| Formula | Space group | System | Functional | Remark | Result |
|---|---|---|---|---|---|
| AlN | P63mc | N primary knock-on atom (PKA), WZ, PKA coordinated by 4 Al, 192 atoms, 0 K, [-0.37 1 -0.63 0.32] recoil, 20° to a PKA→bonded neighbor vector, impact parameter b = 0.7 Å for Al 1.8 Å downrange, single run, E_PKA = 39.1 eV | r2SCAN | not checked against measurements | stored energy E_stored of the displacement damage after structural relaxation 9.42 eV |
| W(110)/a-Al2O3/W(110) stack with 6.2 extra O atoms per nm² | - | model's only W atom bonded to eight W and one O in the electrode in a stack | PBEsol on r2SCAN geometries | atoms' shifts narrowly missed their lab check; one small model of the interface; the stack has a lower, rebuilt form | initial-state W 4f binding energy minus its mean value inside the electrode 0.15 eV |
| polar orthorhombic (Pca21) ZrO2 with Ge on 3.12% of the cation sites | - | stress-free, one quasi-random Zr31GeO64 cell, lowest unconstrained path found for polarization reversal in 32 formula units | r2SCAN+rVV10 | - | average volume per cation in the transition-state structure 33.97 Å³; calculated bandgap (at the transition state) 4.57 eV |
| BBB_ad → B2_ad + B_ad on δ-Ni2Si (100) (Ni-terminated, axes b < a < c) | - | - | optB88-vdW//rev-vdW-DF2 | not checked against measurements | reaction energy for separately adsorbed reactants and products 0.51 eV |